DFT results

[DFT (r2SCAN)] substitutional Ti on the Si site at the Σ3 (112)[1-10] symmetric tilt grain boundary in CoSi2 (fluorite structure), solute swapped for a Si atom 2.1 Å from the plane of the boundary, one per 1.04 nm² of boundary area (remark: not checked against measurements): ΔE_seg from a substitutional site in bulk CoSi2 (negative = attractive) = -0.21 eV
[r²SCAN + a Boltzmann size-effect model] LuAlSi (Cmcm), (001) top surface, current along [100], single crystal with fully diffuse surfaces (remark: not checked against measurements; its bulk resistivity comes from a calculation that missed its lab check): 295 K resistivity of a square nanowire, 5 nm × 5 nm cross-section = 30.4 uOhm cm, 295 K resistivity of a square nanowire, 10 nm × 10 nm cross-section = 20.5 uOhm cm, 295 K resistivity of a square nanowire, 20 nm × 20 nm cross-section = 15.4 uOhm cm
[DFT (LDA)] wurtzite Al0.75Sc0.25N with Zn on 4.17% of the cation sites and Si on 4.17% of the cation sites, stress-free, one quasi-random Al32Sc12Si2Zn2N48 cell, lowest unconstrained path found for polarization reversal in 48 formula units (remark: not checked against measurements): polarisation switching barrier = 73.7 meV per formula unit
[r²SCAN molecular dynamics] initially bare MgO(100), then modified (O replaced by 2 F: 11.4 per nm²), recoil ejection of MgF4 from the surface, kick along the outward normal to the group MgF4 as a whole with ligands that it shared with its neighbours, which has 1 Mg-F and 7 F-Mg bonds to the surface and whose Mg lies 0.45 Å below the highest atom, 1.41 nm² cell at 0 K (remark: not checked against measurements): estimated outward kinetic energy of the ejected MgF4 after a recoil of 26.27 eV = 3.86 eV
[rev-vdW-DF2] hydroxylated α-cristobalite SiO2(101) (single silanols, 4.9 OH/nm²), band of the skeletal bend at C bonded to three C and Ru (2 modes per cell) at the reacting site before the step O-Ru(EtCp)* + N2H4 → O-Ru(NHNH2)* + EtCpH (earlier: Ru(EtCp)(dmpd) binds at O-H and loses dmpd as Hdmpd; dmpd = 2,4-dimethylpentadienyl), lateral cell size 1.6 nm² (remark: not checked against measurements): IIR per cell (E ⊥ surface) = 2.0 km/mol
[rev-vdW-DF2] S_Si defect 5.0 Å beneath the Si/Ti-terminated (210) surface of TiSi, lattice constants b < c < a: S height above the topmost atoms of the clean surface = -5.02 Å, off-site relaxation distance of sulfur = 0.15 Å, shortest d(S–Ti) = 2.43 Å, shortest d(S–Si) = 2.59 Å, Bader net atomic charge Q(S) = -1.39 e, maximum relaxation distance of any host atom = 0.12 Å
[hybrid DFT (HSE06)] β-Ga2O3 (No. 12), C_O–Be_Ga complex, charge 0, spin 1/2, on the Ga site with 4 O at a mean 1.84 Å and the O site with 3 Ga at a mean 1.87 Å, about C1 symmetry, nucleus: Ga with 4 O at 1.83 to 1.87 Å, 4.75 Å from the atom with the most spin (remark: this charge is never the stable one; the isotropic part lacks core polarization): smallest-magnitude principal value of the ⁶⁹Ga hyperfine tensor = 20.1 MHz, ⁶⁹Ga principal hyperfine coupling constant (second largest in magnitude) = 20.3 MHz, largest-magnitude principal value of the ⁶⁹Ga hyperfine tensor = 24.2 MHz
[hybrid DFT (HSE06)] a Si vacancy with added 2 H near the interface of pseudomorphic Si0.75Ge0.25 on Si(001), 3.4 Å into the Si0.75Ge0.25 from interface 1 (remark: one site in one model; a nearby site is lower; a lower state of another sort isn't counted; not checked against measurements): binding energy (positive if bound) relative to 2 separate atoms of interstitial H 8.3 Å into the Si0.75Ge0.25 (Fermi level at the VBM of Si0.75Ge0.25) = 3.66 eV
[ωB97X-D3(BJ)] transition state of the gas-phase abstraction TiCpCl3 + GeH3 → TiCpCl2 + GeH3Cl, doublet reaction channel: summed atomic spin populations Σρ_spin of the reactant 1 fragment = 0.29
[r²SCAN+rVV10] InGaZnO4 (amorphous, surface OH: 6.9 nm⁻²), band of the torsion of CH3 bonded to C (mixed with the skeletal bend at N bonded to two C and Si; one mode per cell) at the reacting site before the step O-H* + O-SiH2(NEt2)* → (O)2SiH2* + HNEt2 (earlier: SiH2(NEt2)2 binds at O-H and loses NEt2 as HNEt2), lateral cell size 1.2 nm² (remark: such values missed their lab check in r2SCAN+rVV10; one small patch, and a learned potential made the glass): harmonic frequency = 344 cm⁻¹, harmonic wavenumber ν̃ of the deuterated analogue (D instead of H) = 286 cm⁻¹
[ωB97M-V//r²SCAN+rVV10] B2H6 adsorbed on hydroxylated bixbyite In2O3(111), with 3.4 bridging OH per nm², coverage 0.56 per nm², intact (remark: not checked against measurements; at best metastable, as a reacted form is lower in r2SCAN+rVV10): adsorption energy (negative if bound) = -0.49 eV
[TASK on r²SCAN geometries] bulk BAs (F-43m) in which S substitutes for 6.25% of the As (N_S = 2.3×10²¹ cm⁻³), neutral dopants arranged periodically, fixed undoped r2SCAN cell, without spin-orbit interaction (remark: the same calculation in HSE06 missed its lab check; the Fermi level is uncertain): EF − E_VBM = 2.005 eV
[DFT (r2SCAN)] a-InGaZnO (In:Ga:Zn = 2:3:1), In atom (with a share of the trapped electrons; neighbours O at 2.13, 2.15, 2.18 and 2.20 Å; nearest metal In at 2.77 Å; 2.04 Å from the defect) at an O vacancy with one H 2.6 Å away (charge -1; as H on metal; the missing O was bonded to 3 In; the metals nearest to the vacant site are In at 1.5 Å, In at 2.0 Å, In at 2.3 Å, Ga at 3.1 Å and Zn at 3.2 Å) (remark: a learned potential made the glass; metals trap two of the electrons, and in HSE06 such forms are almost never as stable as charge +1): Δns in the atomic sphere relative to the same atom without the defect = 0.10
[rev-vdW-DF2] CHCHCH–H bond-breaking step CH2CHCH* → CHCHCH* + H* on Ni-terminated δ-Ni2Si(100) (b < a < c) with 15.3 Si nm⁻² preadsorbed, simulation cell of 1.05 nm² in the surface plane (remark: this method missed its lab check on clean surfaces' barriers; the surface itself rearranges): activation energy from the adsorbed reactant = 1.63 eV
[r²SCAN+rVV10] one Cs atom on free-standing monolayer 1H-MoSe2 with O in place of one Se of the upper face, where it lands from above (remark: this method missed its lab check): height above the mid-plane of the sheet = 3.86 Å
[RPBE on r²SCAN geometries] cubic RuSi (No. 221), vacancy-assisted Sn migration, solute Sn substituted for Ru plus an Ru vacancy as the starting pair, whose minimum-energy configuration has Sn on the Si site, rich conditions bounded by the pure elements or by vacancies forming spontaneously, ignoring competing phases (remark: the same calculation in r2SCAN missed its lab check; may not be converged with the cell's size; an upper bound; diffusion in real samples may be far faster): activation energy for diffusion including vacancy formation in the ruthenium-rich limit = 3.66 eV, activation energy for diffusion including vacancy formation in the silicon-rich limit = 3.19 eV